{"formula": "one adsorbed H atom on an Au(100) substrate", "xc": "r2SCAN+rVV10", "remark": "not checked against measurements", "energy change on adsorbing an isolated atom on the surface (negative if bound) [eV]": -2.316}